Computed values

Crystal	Symmetry	Method	Result
ordered Ta0.5Nb0.5Te2	P2/m	a sum over the Fermi surface (r2SCAN on LDA's structure, without spin-orbit coupling)	highest ρλ among the transport axes 27.4 10⁻¹⁶ Ω m²; current spin polarisation (positive for majority spin) 0.0 %
TiTaSe4	P2/m	r2SCAN+D4	highest ρλ among the transport axes 208.3 10⁻¹⁶ Ω m²; plasma frequency averaged over directions in the layer plane 4.11 eV
YRhGe	Pnma	a sum over the Fermi surface (r2SCAN on LDA's structure, without spin-orbit coupling)	highest ρλ among the transport axes 27.0 10⁻¹⁶ Ω m²; current spin polarisation (positive for majority spin) 0.0 %
Li3Rh	P6/mmm	r2SCAN+D4	highest ρλ among the transport axes 21.6 10⁻¹⁶ Ω m²; plasma frequency ratio (largest/intermediate) 1.8